compound; space group; system; theory; computed direct gap E_g,dir [eV]
Cd3S2Se; I-4m2, tetragonal; -; HSEsol; 1.759
CdZn3S2Se2; P3m1; at 2 GPa; LDA+U; 0.549